{"compound": "R-3m SmSI(0001) on P21 Te2O5(100)", "method": "r2SCAN+rVV10", "work of separation [J m-2]": 0.381, "minimum interfacial distance [Å]": 2.29, "interfacial dipole [eV]": -1.10}
{"compound": "FeAl6(001) on an InGaN2(010) [wurtzite (10-10)] substrate", "method": "r2SCAN+rVV10 with HSE06 band edges", "remark": "this method failed a lab check: a barrier's change between two metals on one substrate", "n-type SBH [eV]": 0.148, "p-type SBH [eV]": 1.45}